Relaxed structures from a DFT study of Sc on Zn's site in MgZnO2 (Pmc21)

They can include metastable forms and reference structures, such as a clean host or a free molecule. Learned potentials proposed many of the starting structures, and made any amorphous part.

A periodic cell (Mg16O32ScZn15, charge +1), relaxed in r2SCAN with forces of up to 0.11 eV/Å left:
64
Lattice="-6.5291 5.614 5.1527 -6.5291 5.614 -5.1527 -6.5291 -5.614 5.1527" pbc="T T T"
Mg -6.557 4.62 -2.58
O -8.183 3.749 -1.981
O -4.898 3.781 -1.991
O -9.797 6.52 -1.968
Mg -9.787 0.942 -0.056
Mg -6.534 0.975 0.011
Mg -3.262 0.974 0.011
Zn -8.178 3.738 0.006
Zn -4.898 3.741 -0.001
Zn -11.427 3.767 -0.031
Mg -13.048 6.574 0.003
Mg -9.807 6.574 0.002
Zn -11.428 9.358 0.008
O -11.428 1.845 0.628
O -8.189 1.852 0.593
O -4.898 1.863 0.597
O -13.047 4.695 0.609
O -9.809 4.695 0.611
O -6.54 4.673 0.607
O -11.427 7.479 0.599
O -13.06 10.324 0.605
Mg -9.769 -0.993 2.573
Mg -6.526 -0.958 2.571
Mg -3.27 -0.958 2.571
Zn -14.733 1.874 2.573
Sc -11.426 1.878 2.632
Zn -8.123 1.873 2.572
Zn -4.898 1.865 2.581
Mg -6.529 4.632 2.575
Mg -13.082 4.721 2.578
Mg -9.774 4.72 2.579
Zn -14.693 7.49 2.573
Zn -11.427 7.503 2.584
O -4.898 -1.886 3.144
O -16.336 6.522 3.133
O -8.142 -1.865 3.172
O -13.066 0.904 3.194
O -9.789 0.905 3.195
O -6.528 0.906 3.185
O -14.674 3.75 3.161
O -8.181 3.75 3.161
O -4.899 3.744 3.174
O -11.429 3.792 3.153
O -13.061 6.563 3.195
O -9.793 6.563 3.195
Mg -6.539 -4.673 5.098
Zn -8.149 -1.876 5.157
Mg -13.099 0.924 5.2
Mg -9.757 0.925 5.201
Zn -14.695 3.748 5.153
Zn -8.161 3.748 5.153
Zn -11.428 3.787 5.191
O -11.428 1.856 5.637
O -8.137 -3.762 5.746
O -14.707 1.866 5.739
O -8.149 1.866 5.739
O -9.787 -0.94 5.76
O -16.325 4.711 5.757
O -13.065 4.708 5.751
O -9.791 4.708 5.751
Mg -9.797 -0.983 7.729
Zn -14.691 1.876 7.726
Zn -11.428 1.859 7.667
O -13.048 0.907 8.287

A periodic cell (Mg40O80ScZn39, charge +1), relaxed in r2SCAN:
160
Lattice="13.0582 0 0 6.5291 5.614 -10.3053 6.5291 11.228 5.1527" pbc="T T T"
Mg 6.503 4.612 -7.73
Mg 9.817 4.611 -7.731
Mg 13.062 4.652 -7.736
Mg 16.316 4.654 -7.735
Sc 8.161 7.495 -7.655
Zn 11.483 7.496 -7.733
Zn 14.688 7.491 -7.73
Zn 17.895 7.498 -7.735
Mg 9.821 10.34 -7.724
Mg 13.06 10.282 -7.733
Mg 16.317 10.283 -7.732
Mg 19.558 10.34 -7.723
O 6.511 6.519 -7.109
O 9.81 6.518 -7.109
O 13.064 6.524 -7.12
O 16.314 6.526 -7.12
O 11.414 9.368 -7.145
O 14.689 9.37 -7.144
O 17.964 9.369 -7.145
O 21.219 9.413 -7.143
O 13.057 12.148 -7.125
O 16.316 12.149 -7.126
O 19.579 12.184 -7.116
O 22.856 12.184 -7.117
Zn 14.691 3.748 -5.165
Mg 13.06 12.194 -5.151
Mg 16.318 12.195 -5.152
Zn 14.685 14.975 -5.164
Zn 17.948 14.981 -5.162
Zn 21.214 14.983 -5.156
Zn 24.479 14.982 -5.161
Zn 4.877 3.733 -5.146
Zn 8.158 3.732 -5.144
Zn 11.443 3.735 -5.148
Mg 6.486 6.539 -5.1
Mg 9.834 6.537 -5.1
Mg 13.068 6.567 -5.146
Mg 16.31 6.567 -5.146
Zn 8.164 9.412 -5.098
Zn 11.437 9.363 -5.145
Zn 14.687 9.362 -5.149
Zn 17.94 9.364 -5.145
Mg 19.581 12.211 -5.144
Mg 22.857 12.212 -5.144
O 8.16 7.474 -4.672
O 11.439 7.481 -4.566
O 14.689 7.481 -4.562
O 17.939 7.482 -4.566
O 9.803 10.325 -4.559
O 13.059 10.319 -4.551
O 16.318 10.32 -4.552
O 19.578 10.323 -4.561
O 11.434 13.106 -4.56
O 14.689 13.102 -4.558
O 17.946 13.105 -4.56
O 21.219 13.102 -4.561
O 19.578 15.932 -4.553
O 22.851 15.933 -4.552
O 6.521 4.676 -4.545
O 9.798 4.674 -4.545
O 13.064 4.697 -4.546
O 16.316 4.698 -4.544
O 13.06 15.937 -4.54
O 16.312 15.939 -4.541
Zn 4.903 1.868 -2.586
Zn 8.165 1.865 -2.571
Zn 11.431 1.869 -2.587
Zn 14.693 1.864 -2.608
Mg 6.526 4.64 -2.571
Mg 9.795 4.64 -2.571
Mg 13.059 4.655 -2.579
Mg 16.32 4.655 -2.576
Zn 8.159 7.476 -2.62
Zn 11.438 7.489 -2.57
Zn 14.686 7.49 -2.573
Zn 17.938 7.488 -2.57
Mg 9.802 10.273 -2.579
Mg 13.063 10.277 -2.576
Mg 16.318 10.277 -2.576
Mg 19.58 10.272 -2.58
Zn 11.43 13.088 -2.57
Zn 14.696 13.096 -2.568
Zn 17.962 13.088 -2.57
Zn 21.225 13.098 -2.57
O 4.889 3.747 -1.983
O 8.161 3.748 -1.983
O 11.433 3.747 -1.983
O 14.689 3.738 -1.982
O 6.533 6.53 -2.012
O 9.787 6.53 -2.012
O 13.06 6.524 -1.972
O 16.315 6.526 -1.972
O 8.162 9.35 -2.035
O 11.431 9.367 -1.994
O 14.691 9.368 -1.986
O 17.951 9.367 -1.995
O 9.797 12.14 -1.983
O 13.065 12.148 -1.971
O 16.325 12.149 -1.97
O 19.593 12.139 -1.983
O 11.408 14.973 -1.981
O 14.689 14.996 -1.985
O 17.97 14.973 -1.982
O 21.219 14.982 -1.996
Mg 3.279 0.943 -0.039
Mg 13.043 0.941 -0.039
Mg 6.529 0.96 -0.004
Mg 9.794 0.96 -0.004
Zn 4.898 3.75 0.001
Zn 8.163 3.746 0.003
Zn 11.426 3.75 -0.001
Zn 14.689 3.776 -0.02
Mg 6.53 6.572 -0.025
Mg 9.792 6.572 -0.024
Mg 13.059 6.576 -0.002
Mg 16.322 6.577 -0.002
Zn 8.166 9.35 -0.031
Zn 11.433 9.36 -0.001
Zn 14.696 9.361 0.006
Zn 17.957 9.36 -0.001
Mg 9.795 12.179 -0.013
Mg 13.061 12.181 0.001
Mg 16.326 12.182 0.002
Mg 19.593 12.18 -0.014
O 1.632 1.851 0.646
O 4.883 1.861 0.596
O 8.162 1.863 0.59
O 11.44 1.861 0.594
O 3.257 4.694 0.615
O 6.526 4.7 0.596
O 9.798 4.7 0.597
O 13.065 4.694 0.616
O 8.161 7.471 0.568
O 11.422 7.472 0.578
O 14.69 7.474 0.593
O 17.959 7.473 0.579
O 9.789 10.305 0.58
O 13.06 10.309 0.603
O 16.329 10.31 0.602
O 19.599 10.306 0.58
O 11.424 13.081 0.584
O 14.693 13.083 0.592
O 17.964 13.083 0.583
O 21.223 13.092 0.568
Zn 4.911 7.502 2.571
Zn 8.155 7.483 2.562
Zn 11.406 7.499 2.57
Zn 14.688 7.51 2.582
Mg 6.536 10.268 2.551
Mg 9.786 10.268 2.551
Mg 13.054 10.278 2.574
Mg 16.326 10.28 2.574
O 8.16 9.365 3.157
O 11.416 9.379 3.158
O 14.69 9.387 3.164
O 17.963 9.38 3.159
O 9.789 12.143 3.162
O 19.598 12.143 3.162
O 13.056 12.15 3.181
O 16.332 12.152 3.18

A periodic cell (Mg16O32ScZn15, charge +1), relaxed in HSE06:
64
Lattice="-6.5291 5.614 5.1527 -6.5291 5.614 -5.1527 -6.5291 -5.614 5.1527" pbc="T T T"
Mg -6.554 4.622 -2.583
O -8.179 3.749 -1.98
O -4.899 3.777 -1.99
O -9.8 6.525 -1.972
Mg -9.784 0.941 -0.049
Mg -6.534 0.971 0.009
Mg -3.264 0.972 0.009
Zn -8.175 3.738 0.005
Zn -4.898 3.739 -0.001
Zn -11.427 3.77 -0.033
Mg -13.049 6.573 0.001
Mg -9.806 6.574 0
Zn -11.428 9.353 0.008
O -11.427 1.85 0.64
O -8.186 1.855 0.596
O -4.899 1.864 0.597
O -13.048 4.693 0.606
O -9.807 4.693 0.607
O -6.539 4.676 0.604
O -11.427 7.478 0.602
O -13.06 10.319 0.599
Mg -9.772 -0.991 2.57
Mg -6.529 -0.956 2.572
Mg -3.268 -0.956 2.573
Zn -14.737 1.876 2.571
Sc -11.429 1.874 2.634
Zn -8.118 1.876 2.572
Zn -4.899 1.87 2.58
Mg -6.528 4.636 2.574
Mg -13.081 4.712 2.576
Mg -9.774 4.713 2.576
Zn -14.692 7.492 2.575
Zn -11.428 7.501 2.585
O -4.899 -1.884 3.145
O -16.336 6.527 3.137
O -8.147 -1.865 3.172
O -13.062 0.911 3.188
O -9.793 0.912 3.188
O -6.526 0.911 3.181
O -14.677 3.748 3.163
O -8.178 3.748 3.163
O -4.899 3.745 3.176
O -11.427 3.774 3.156
O -13.063 6.558 3.19
O -9.792 6.559 3.19
Mg -6.541 -4.673 5.105
Zn -8.151 -1.876 5.157
Mg -13.096 0.927 5.198
Mg -9.758 0.927 5.198
Zn -14.694 3.744 5.153
Zn -8.161 3.744 5.153
Zn -11.427 3.788 5.196
O -11.427 1.861 5.642
O -8.141 -3.759 5.748
O -14.705 1.864 5.742
O -8.15 1.864 5.742
O -13.065 4.703 5.75
O -9.79 4.704 5.75
O -9.787 -0.938 5.757
O -16.325 4.705 5.753
Mg -9.798 -0.978 7.728
Zn -14.692 1.878 7.728
Zn -11.428 1.863 7.672
O -13.048 0.913 8.291

A periodic cell (Mg16O32ScZn15, net moment 1 μB), relaxed in HSE06:
64
Lattice="-6.5291 5.614 5.1527 -6.5291 5.614 -5.1527 -6.5291 -5.614 5.1527" pbc="T T T"
Mg -6.556 4.621 -2.591
O -8.181 3.75 -1.99
O -4.9 3.777 -2
O -9.8 6.522 -1.978
Mg -9.788 0.941 -0.054
Mg -6.536 0.972 0.001
Mg -3.264 0.972 0
Zn -8.178 3.74 -0.003
Zn -4.9 3.743 -0.009
Zn -11.429 3.77 -0.037
Mg -9.808 6.574 -0.007
Zn -11.429 9.357 -0.002
O -11.429 1.847 0.642
O -8.187 1.855 0.584
O -4.9 1.865 0.586
O -13.05 4.698 0.6
O -9.808 4.698 0.601
O -6.541 4.678 0.598
O -11.429 7.48 0.589
O -13.061 10.322 0.595
Mg -9.773 -0.993 2.562
Mg -6.53 -0.957 2.566
Mg -3.27 -0.957 2.566
Zn -14.737 1.874 2.562
Sc -11.429 1.877 2.636
Zn -8.121 1.873 2.562
Zn -4.9 1.866 2.57
Mg -6.529 4.637 2.567
Mg -13.084 4.713 2.567
Mg -9.775 4.713 2.568
Zn -14.695 7.489 2.567
Zn -11.429 7.499 2.575
O -4.9 -1.886 3.138
O -11.43 3.777 3.146
O -16.34 6.524 3.133
O -8.149 -1.865 3.163
O -13.06 0.908 3.181
O -9.798 0.907 3.181
O -6.529 0.907 3.175
O -14.679 3.748 3.153
O -8.18 3.748 3.153
O -4.9 3.743 3.164
O -13.063 6.556 3.184
O -9.795 6.556 3.184
Mg -6.542 -4.673 5.099
Zn -8.152 -1.874 5.149
Mg -6.521 0.96 5.146
Zn -14.695 3.748 5.145
Zn -8.163 3.748 5.144
Mg -13.1 0.926 5.19
Mg -9.758 0.926 5.19
Zn -11.429 3.793 5.189
O -11.429 1.86 5.621
O -8.142 -3.759 5.737
O -14.707 1.866 5.731
O -8.151 1.866 5.731
O -16.326 4.709 5.748
O -13.066 4.709 5.746
O -9.792 4.71 5.746
O -9.788 -0.936 5.751
Mg -9.8 -0.977 7.721
Zn -14.693 1.875 7.719
Zn -11.429 1.861 7.658
O -13.048 0.91 8.286

A periodic cell (Mg16O32ScZn15, charge +1), relaxed in DD-RSH-CAM:
64
Lattice="-6.5291 5.614 5.1527 -6.5291 5.614 -5.1527 -6.5291 -5.614 5.1527" pbc="T T T"
Mg -6.553 4.626 -2.582
O -8.177 3.753 -1.985
O -4.899 3.778 -1.994
O -9.8 6.526 -1.966
Mg -9.78 0.933 -0.042
Mg -6.532 0.961 0.006
Mg -3.265 0.961 0.006
Zn -8.172 3.739 0.005
Zn -4.899 3.741 0.001
Zn -11.427 3.774 -0.033
Mg -13.05 6.566 0.003
Mg -9.805 6.567 0.002
Zn -11.428 9.354 0.003
O -11.428 1.846 0.638
O -8.18 1.852 0.59
O -4.899 1.859 0.589
O -13.05 4.692 0.608
O -9.806 4.692 0.608
O -6.538 4.68 0.608
O -11.428 7.474 0.594
O -13.06 10.317 0.606
Mg -9.773 -0.989 2.57
Mg -6.53 -0.949 2.574
Mg -3.267 -0.949 2.574
Zn -14.741 1.876 2.57
Sc -11.427 1.876 2.631
Zn -8.114 1.877 2.57
Zn -4.899 1.869 2.577
Mg -13.085 4.715 2.572
Mg -9.77 4.714 2.572
Mg -6.527 4.65 2.575
Zn -14.691 7.49 2.575
Zn -11.428 7.497 2.582
O -4.899 -1.876 3.142
O -8.149 -1.861 3.167
O -13.061 0.913 3.187
O -9.794 0.913 3.187
O -6.526 0.912 3.186
O -14.681 3.753 3.159
O -11.428 3.776 3.154
O -8.174 3.753 3.159
O -4.898 3.75 3.167
O -16.335 6.532 3.15
O -13.062 6.554 3.191
O -9.793 6.554 3.191
Mg -6.547 -4.682 5.111
Zn -8.154 -1.875 5.157
Mg -13.095 0.924 5.195
Mg -9.76 0.924 5.195
Zn -14.693 3.745 5.153
Zn -8.162 3.745 5.152
Zn -11.427 3.786 5.2
O -11.428 1.855 5.645
O -8.146 -3.762 5.742
O -14.702 1.859 5.737
O -8.152 1.859 5.737
O -9.789 -0.934 5.761
O -16.325 4.703 5.759
O -13.064 4.702 5.756
O -9.791 4.702 5.756
Mg -9.799 -0.964 7.728
Zn -14.693 1.876 7.727
Zn -11.427 1.863 7.68
O -13.049 0.918 8.303

A periodic cell (Mg16O32ScZn15, net moment 1 μB), relaxed in DD-RSH-CAM with forces of up to 0.26 eV/Å left:
64
Lattice="-6.5291 5.614 5.1527 -6.5291 5.614 -5.1527 -6.5291 -5.614 5.1527" pbc="T T T"
Mg -6.551 4.631 -2.591
O -8.175 3.755 -1.997
O -4.9 3.775 -2.007
O -9.801 6.526 -1.974
Mg -9.784 0.933 -0.044
Mg -6.534 0.96 -0.002
Mg -3.267 0.96 -0.002
Zn -8.174 3.743 -0.005
Zn -4.9 3.745 -0.01
Zn -11.429 3.777 -0.038
Mg -9.807 6.567 -0.007
Zn -11.429 9.357 -0.005
O -11.429 1.849 0.643
O -8.181 1.854 0.578
O -4.9 1.861 0.578
O -13.053 4.697 0.604
O -9.805 4.697 0.604
O -6.539 4.683 0.603
O -11.429 7.474 0.582
O -13.061 10.317 0.6
Mg -9.778 -0.983 2.562
Mg -6.534 -0.947 2.569
Mg -3.266 -0.947 2.569
Zn -14.737 1.873 2.561
Sc -11.429 1.865 2.631
Zn -8.121 1.873 2.561
Zn -4.9 1.867 2.567
Mg -13.082 4.71 2.567
Mg -9.777 4.71 2.567
Mg -6.528 4.652 2.569
Zn -14.692 7.488 2.568
Zn -11.429 7.492 2.573
O -4.9 -1.875 3.132
O -14.683 3.753 3.147
O -11.429 3.758 3.14
O -8.175 3.753 3.147
O -16.338 6.531 3.147
O -8.154 -1.859 3.156
O -13.054 0.915 3.182
O -9.804 0.914 3.182
O -6.529 0.912 3.179
O -4.9 3.75 3.157
O -13.063 6.548 3.184
O -9.795 6.548 3.185
Mg -6.545 -4.681 5.109
Zn -8.155 -1.871 5.147
Mg -6.523 0.952 5.145
Zn -14.694 3.747 5.144
Zn -8.165 3.747 5.143
Mg -13.097 0.923 5.187
Mg -9.761 0.922 5.187
Zn -11.429 3.794 5.189
O -11.429 1.859 5.623
O -8.148 -3.76 5.731
O -14.704 1.86 5.727
O -8.154 1.86 5.728
O -9.79 -0.931 5.756
O -16.326 4.703 5.752
O -13.066 4.706 5.753
O -9.792 4.706 5.753
Mg -9.801 -0.962 7.721
Zn -14.695 1.874 7.721
Zn -11.429 1.863 7.667
O -13.05 0.917 8.3
